First-principles data

compound	space group	case	functional	remark	result
ion-pair process e⁻ + Ru(C2H4)(CO) → [Ru(C2H4)]⁻ + [CO]⁺ + e⁻ (gas phase)	-	-	PBE0-D3(BJ)//ωB97X-D3(BJ)	not checked against measurements; a ground state's spin is unsure	thermochemical threshold at 0 K 15.58 eV
C2H4(a) → CH2CH(a) + H(a) on the Ru(10-15) facet	-	-	RPBE//rev-vdW-DF2	-	energy barrier for the surface reaction from the adsorbed initial state 0.54 eV; energy of the activated complex relative to the reactant in the gas phase -0.55 eV
MeSH adsorbed on bare Cu2O(111)	-	molecular adsorption, coverage 0.81 nm⁻²	r2SCAN+rVV10	not checked against measurements	adsorption energy, defined as E(adsorbate/surface) − E(surface) − E(free adsorbate) -1.56 eV
aqueous Si–N bond cleavage in Si(NH2)3-NHSiH3 (Si3N4 cluster model) by H2O with the assistance of HF	-	plus 3 explicit H2O, etchant conc. 1 M, proceeding associatively	ωB97M-V/C-PCM//B3LYP-D4	this method missed its lab check; the change with temperature is unreliable; ωB97M-V's Si-N barriers are far below those from measured etch rates	log10 k (Eyring, per bond, k in s⁻¹, 80 °C, 1 M etchant) 6.1
polar orthorhombic (Pca21) Hf0.5Zr0.5O2 with Ga on 6.25% of the cation sites and compensating vacancies on 1.56% of the O sites	-	(111) film at +2% biaxial strain, one quasi-random Hf15Zr15Ga2O63 cell, uniform polarization reversal with oxygen crossing the cation planes, through Pbcm	HSE06 on r2SCAN+rVV10 geometries	not checked against measurements	polarization switching barrier 189.2 meV per formula unit
beta-Si3N4	-	Si_{N} center, charge +2, spin 1/2, on the N site with 3 Si at a mean 1.73 Å, about C1 symmetry, nucleus: Si with 3 N at 1.69 to 1.72 Å and 1 Si at 2.21 Å, 2.21 Å from the atom with the most spin	PBEsol on HSE06 geometries	the isotropic part lacks core polarization	isotropic HFCC of ²⁹Si -16.6 MHz; ²⁹Si anisotropic HFCC A_aniso (A∥ = A_iso + 2A_aniso) -3.46 MHz
an isolated pair of neutral Fe and As atoms	-	lowest electronic state found, relative to the separate atoms	scalar-relativistic MP2	not checked against measurements	E_int at R = 1.6 Å 4.717 eV; E_int at R = 1.8 Å 1.100 eV; E_int at R = 2 Å -0.314 eV
GaInZnO4	R3m	Cr_{Ga} center, Δμi = 0 for all elements, relative to the elemental phases	DFT-HSE06	a hybrid suits this metal reservoir poorly; not checked against measurements	defect formation energy at mid-gap -0.12 eV; most stable charge state with the Fermi level at midgap 1 e; formation energy at the VBM for charge state +2 -1.81 eV; formation energy at the VBM for charge state +1 -1.64 eV; formation energy at the VBM for charge state 0 -0.04 eV
K atom inserted into amorphous SiOCN containing 11% H	-	q = +1, midgap Fermi level, mean over the most stable site in each supercell	HSE06 on r2SCAN geometries	not checked against measurements; the glass is a bond-switching model	solution energy relative to a free potassium atom -2.55 eV
diamond cubic Si	Fd-3m	interstitial C next to interstitial O, charge +1, spin 1/2, about Cs symmetry, nucleus: Si with 4 Si at 2.33 to 2.36 Å, 3.16 Å from the atom with the most spin, mean of 2 alike	r2SCAN on HSE06 geometries	sensitive to the k-mesh	atomic spin population (Voronoi partitioning) 0.038 electrons
regular network O atom close to the interface of amorphous Al2O3 on amorphous In3GaZn2O8	-	1.4 Å into the amorphous In3GaZn2O8 from interface 2, total charge +1, reaction: O-H → H on another O, sought towards the channel's middle	HSE06 + transition-state theory with a kT/h prefactor	one path at one site in one model; an end point may not be fully relaxed; may include a change elsewhere in the stack; not checked against measurements	log10(k_reverse [s⁻¹]) at 125 °C, incl. ZPE 5.0; log10(k_reverse [s⁻¹]) at 400 °C, incl. ZPE 8.5
cyclo[CH(SiH2)CHCHCHCH]* on Si-terminated Mo3Si(110)	-	-	rev-vdW-DF2	-	adsorbate Si–C bond length 1.95 angstrom; maximum C–C bond distance in the adsorbate 1.53 angstrom
magnesium–zirconium neutral-atom pair in isolation	-	lowest-energy spin-unrestricted solution found	scalar-relativistic r2SCAN	-	number of unpaired electrons (nα − nβ) at r = 0.2 Å 2; number of unpaired electrons (nα − nβ) at r = 0.25 Å 2; number of unpaired electrons (nα − nβ) at r = 0.3 Å 2; number of unpaired electrons (nα − nβ) at r = 0.35 Å 2; number of unpaired electrons (nα − nβ) at r = 0.4 Å 2; number of unpaired electrons (nα − nβ) at r = 0.45 Å 2
gas-phase dissociative ionization e⁻ + GeMe3F → GeMe3 + F⁺ + 2 e⁻	-	-	r2SCAN-D4//ωB97X-D3(BJ)	not checked against measurements	thermochemical threshold at 0 K 23.22 eV
gaseous ZnH(tBu)⁺	-	doublet, cation of: (tert-butyl)hydridozinc	ωB97X-D3(BJ)	-	Zn partial atomic charge (Hirshfeld) 0.61 e; Hirshfeld charge of the monatomic H ligand on the Zn center -0.06 e; tBu group charge (Hirshfeld) 0.45 e; Hirshfeld Nα − Nβ for the Zn atom 0.15; Hirshfeld spin density on the terminal H of the central Zn atom 0.08; Hirshfeld spin population on the tert-butyl ligand 0.77
ZnEt2 adsorbed on Mo(110), with half a layer of O in threefold hollows (2×1)	-	coverage 0.89 per nm², reacted: split into ZnC2H5 (on Mo) and C2H5 (on Mo), 1 Zn-C bond opened	r2SCAN+rVV10	not checked against measurements; other products may be lower	energy of reactive adsorption from the gas phase, negative for exothermic adsorption -1.91 eV
Sn-doped GaAs (F-43m, 6.9×10²⁰ cm⁻³, 3.12% of Ga sites substituted)	-	neutral dopants on a regular lattice, r2SCAN cell of the dopant-free crystal, SOC off	DFT-r2SCAN	not checked against measurements	L-valley offset from the conduction band edge in the undoped material 0.409 eV; conduction valley shift (EL − Ec)_doped − (EL − Ec)_undoped 0.002 eV
gas-phase reaction Ru(chd)(CO)2 + cyclo[NHSiH2NHSiH2] → RuH(cyclo[NSiH2NHSiH2])(chd)(CO)2	-	second reactant: a molecular model of a silazane ring of two Si; surface modeled: silicon nitride; chd: 1,3-cyclohexadiene	ωB97X-D3(BJ)	-	Hirshfeld partial charge on the Ru atom of the first reactant 0.30 e
NiBa2Si3	P-62m	r²SCAN geometry	r2SCAN with spin–orbit coupling	-	average Fermi velocity 4.44 ×10⁵ m/s
Ta substituting for Al at the Σ5 (310)[001] symmetric tilt grain boundary in CsCl-type NiAl	-	one solute atom per 0.78 nm²	DFT-PBEsol	not checked against measurements	change in ideal work of separation per segregant atom, Rice-Wang thermodynamic model, segregant at its most favourable site on either fracture surface (negative if embrittling) 0.19 eV
Ru/o-Hf0.5Zr0.5O2/Ru stack in short circuit ((111)-oriented Pca2_1 film, (0001)-oriented metal)	-	6 cation planes thick, ordered alloy, hcp Ru strained to fit the film, abrupt single-domain model, polarization counted from cubic fluorite, with 1 O removed for each outermost cation at its top interface, polarized away from the top interface	LDA on r2SCAN+rVV10 geometries	not checked against measurements	change in electron barrier height at the top interface relative to the stoichiometric interface -0.23 eV
gaseous Ta(CH2Ph)Cl4⁺	-	doublet, cation of: (benzyl)tetrachlorotantalum	ωB97X-D3(BJ)	-	θ_max(Cl–Ta–Cl) 145 deg
solid C2H4Cl6Ge2 (SMILES [Cl][Ge]([Cl])([Cl])[CH2][CH2][Ge]([Cl])([Cl])[Cl])	-	molecular crystal, SG P21/c, 2 f.u./primitive cell, hypothetical packing modeled on the Si analog	rev-vdW-DF2	this method missed its lab check on differences between like compounds	ZPE correction to the sublimation energy -1.5 kJ mol⁻¹
amorphous mixed oxide of indium, gallium and zinc in the atomic proportions 4:2:3	-	In atom (bonded to 5 O; 3.22 Å from the defect) at interstitial H (charge +1; as a hydroxyl; nearest metals In at 2.6 Å, In at 2.7 Å, Zn at 2.9 Å, In at 3.2 Å and In at 3.3 Å)	LAK on r2SCAN geometries	such values missed their lab check, which had only other elements; a learned potential made the glass	¹¹⁵In quadrupole coupling C_Q (eQV_zz/h) 273 MHz
bare Cu(111)	-	reaction Zr(NMe2)4 → Zr(NMe2)3* + NMe2* (Zr(NMe2)4 = tetrakis(dimethylamido)zirconium) at a full inhibitor layer of acetylacetone (enol) (bound by Hacac → C5H7O2* + ½ H2; 2.7 per nm²), 1.48 nm² cell	rev-vdW-DF2//r2SCAN+rVV10	not checked against measurements; a higher saddle may lie on the way; from a constrained structure, not a true saddle; the inhibitors move aside, over an unknown barrier	saddle-point energy relative to the isolated reactants 0.45 eV; activation barrier from the adsorbed state 1.06 eV; ΔETS, inhibited minus uninhibited surface, each at its best site 1.31 eV
gaseous SiF3(OSiMe3)	-	-	PBE0-D3(BJ)	-	distance from the central Si to the ligand F atom 1.574 angstrom; distance from the central Si to the ligand O atom 1.580 angstrom; intrinsic atomic orbital charge on the central Si 2.07 e; net atomic charge of the central silicon atom by Bader partitioning 3.33 e
Ti2N	P42/mnm	Pt_{Ti} center, rich limits from the elemental reference phases or the onset of spontaneous vacancy formation, neglecting secondary compound phases	RPBE on r2SCAN geometries	not checked against measurements	solution energy of Pt under Ti-rich conditions, relative to bulk Pt 2.63 eV; solution energy of Pt under N-rich conditions, relative to bulk Pt 0.86 eV
near-interface O vacancy in Al2O3/Al0.25Ga0.75N(0001)	-	depth 1.1 Å in a-Al2O3 from interface 2 with the N face (000-1) of Al0.25Ga0.75N	DFT-HSE06	one site in one model; a metastable level; a nearby site is lower; a lower state of another sort isn't counted; the defect moves or rebonds away from this site; a lower structure may be missing; this method missed its lab check	thermodynamic charge-state transition energy (+2/+1) from the valence band top of Al0.25Ga0.75N 1.93 eV
the gas-phase dissociation NbO2Cl → NbOCl + O	-	-	B2GP-PLYP-D3(BJ)//ωB97X-D3(BJ)	not checked against measurements	BDE at 0 K 6.92 eV
the reaction Rh(CH2CHCH2)(CO)2(g) + 17/2 O3(g) → Rh(s) + 3 CO2(g) + 2 CO(g) + 17/2 O2(g) + 5/2 H2O(g)	-	-	rev-vdW-DF2	this method missed its lab check, putting depositions too far uphill	reaction energy from total electronic energies -27.99 eV; Gibbs free energy change at 200 °C for gaseous reactants and products each at 1 bar -32.24 eV; Gibbs free energy change at 300 °C for gaseous reactants and products each at 1 bar -33.14 eV; Gibbs free energy change at 400 °C for gaseous reactants and products each at 1 bar -34.02 eV
gas-phase oxidative addition Mo(CH2CHCH2)Cp(CO) + HI → MoH(CH2CHCH2)CpI(CO)	-	-	ωB97X-D3(BJ)	-	net atomic charge of Mo in the product from Hirshfeld population analysis 0.39 e
InP	F-43m	carbon on an indium site at a coherent twin boundary (CTB) on (111), ortho-twin, in the +1 charge state	r2SCAN (VASP)	not checked against measurements; uncertain by about 0.005 eV from the potential step across the fault	dopant segregation energy at the site closest to the fault plane, taken from the side of the polar fault with the lower dopant energy, negative values meaning segregation is favored 0.053 eV; dopant segregation energy at the most favorable site near the fault, taken from the side of the polar fault with the lower dopant energy, negative values meaning segregation is favored -0.034 eV